Calculated properties

## ScCl₂Br [C2/m]
LDA results
ΔEf: -2.3 eV per atom

## Mg2Cd3S2Se3 [Cm]
r2SCAN results
ΔEf: -1.1 eV per atom